First-principles data

Calculations on CoNi5 (space group P-62m) ((0001) plane strained biaxially by +1%) with CHGNet 0.3.0 (machine-learned potential) yield a mean atomic volume of 10.9 Å^3/atom. Calculations on NiGaSe2 (space group P-4m2) with LAK yield a DOS near EF (about ±0.2 eV) of 0.691 states/eV per atom and a Fermi-surface average of vF of 2.801 10⁵ m/s. With PET-MAD-S 1.6 (machine-learned potential), we obtain for cotunnite HfO2 (space group Pnma) (+2% uniaxial strain along [010], other dimensions held) an energy relative to the unstrained structure of 4.532 meV per atom and a longitudinal stress in uniaxial tension (+) or compression (−) of 7.047 GPa. With DFT (PBEsol), we obtain for SnPd4In (space group Cmmm) a wavenumber of the lowest-lying optical phonon at the Brillouin zone centre (negative if imaginary) of -42.21 cm^-1. Calculations on MgZn4Se2Te3 (space group R3m) with SevenNet-0 (machine-learned potential) yield a heat of formation of -0.64 eV atom⁻¹. With PET-OMat-S (machine-learned potential), we obtain for Au2CdGeS4 (space group Pmn2_1) ((100) plane strained biaxially by +1.6%) an energy relative to the unstrained structure of 0.859 meV per atom and a mean in-plane normal stress in the tension-positive convention of 0.341 GPa. With MACE-MPA-0 (machine-learned potential), we obtain for Pt2VTeSe5 (space group Cm) a bulk modulus B of 35 GPa. With DD-RSH-CAM, we obtain for K2MgBr2Cl2 (space group I4/mmm) a calculated VBM–CBM gap of 7.57 eV. Calculations on MgSnZn4O6 (space group P3) with r2SCAN meta-GGA yield a harmonic mean of the directional hole effective masses of 4.327 m_0. With DFT (PBEsol), we obtain for Rh3Ni (space group P63/mmc) (at 8 GPa) a mean atomic volume of 12.6 Å^3/atom. With SG4, we obtain for ZrTa2Al4 (space group I4/mmm) a heat of formation of -0.36 eV atom⁻¹. With DFT (PBEsol), we obtain for YZn4Ga2 (space group Cmmm) (under an applied pressure of 5 GPa) a DOS near EF (about ±0.2 eV) of 0.273 states/eV per atom, a modulus of rigidity (Hill average) of 53.06 GPa, a Young's modulus (Voigt–Reuss–Hill average) of 137.0 GPa, a Poisson's ratio from the Hill-averaged bulk and shear moduli of 0.291, a longitudinal wave speed cL in a polycrystal of 4.937 km/s and a speed of sound (shear waves, polycrystal) of 2.680 km/s. Calculations on BaLa2PbO6 (space group R-3) with MACE-MPA-0 (machine-learned potential) yield a wavenumber of the lowest-lying optical phonon at the Brillouin zone centre (negative if imaginary) of 73.10 cm^-1. With r2SCAN meta-GGA, we obtain for hexagonal CrSi2 (under uniaxial strain of -2% in the [11-20] direction) a calculated minimum direct energy gap of 0.826 eV. As measured, unstrained CrSi2 (P6222) has a smallest direct gap of 0.67 eV (optical absorption). Calculations on SrAg4Sn (space group F-43m) with r2SCAN meta-GGA yield a calculated VBM–CBM gap of 0.15 eV. With PBEsol+DMFT, we obtain for PdBr2 (space group Pa-3) a largest persistent d-electron local moment in the paramagnet of 0.152 Bohr magnetons, a max. d-shell μ_inst of 0.962 Bohr magnetons and a quasiparticle mass enhancement of 1.216.